DFT results

We ran harmonic transition-state theory on optB88-vdW//rev-vdW-DF2 on dissociation of adsorbed cyclo[CH(O)CH2CH2CHCHCH] into cyclo[CH(O)CH2CHCHCHCH]* and H* on Ru(10-15) (remark: the same calculation in rev-vdW-DF2 missed its lab check on barriers) and found that its log10 of the forward rate constant in s⁻¹ (200 °C) is 11.0, its log10 of the forward rate constant in s⁻¹ (300 °C) is 11.4, its log10 of the forward rate constant in s⁻¹ (400 °C) is 11.7 and its log10 of the backward rate constant in s⁻¹ (300 °C, per site at unit coverages) is 6.7.